DFT results

When I4/mmm Sr4P2O(001) on Fm-3m BaSe(100) is calculated with r2SCAN+rVV10 with HSE06 band edges, the valence band offset E_v(Sr4P2O) − E_v(BaSe) is 1.08 eV and the conduction band offset E_c(Sr4P2O) − E_c(BaSe) is 0.319 eV.

We ran r2SCAN+rVV10 with HSE06 band edges on Ca2ZnN2 (001) (I4/mmm)/Mg3BN3 (10-12) (P63/mmc) and found that its valence band offset E_v(Ca2ZnN2) − E_v(Mg3BN3) is 1.59 eV and its conduction band offset E_c(Ca2ZnN2) − E_c(Mg3BN3) is 0.611 eV.

When F-43m YNiBi(100) on Fm-3m MgO(100) is calculated with r2SCAN+rVV10 with HSE06 band edges, the valence band offset E_v(YNiBi) − E_v(MgO) is 3.84 eV and the conduction band offset E_c(YNiBi) − E_c(MgO) is -2.64 eV.

We ran r2SCAN+rVV10 with HSE06 band edges on CaCd2Sb2 (0001) (P-3m1)/BaSnO3 (110) (Pm-3m) and found that its valence band offset E_v(CaCd2Sb2) − E_v(BaSnO3) is 3.32 eV and its conduction band offset E_c(CaCd2Sb2) − E_c(BaSnO3) is 1.31 eV.